{"compound": "HfPtS4", "space_group": "P2/m", "method": "HSEsol", "calculated minimum vertical band gap [eV]": 1.806}
{"compound": "BiSbS3", "space_group": "C2/m", "system": "on the lattice of BiSbSe3", "method": "GW (G0W0 from HSE06)", "calculated minimum vertical band gap [eV]": 1.795}
{"compound": "C2H6Hg", "space_group": "P2_1/c, No. 14", "method": "HSE06+D3", "calculated minimum vertical band gap [eV]": 5.337}
{"compound": "CsF", "space_group": "Fm-3m, No. 225", "system": "keeping the TlF lattice", "method": "HSE06", "calculated minimum vertical band gap [eV]": 6.981}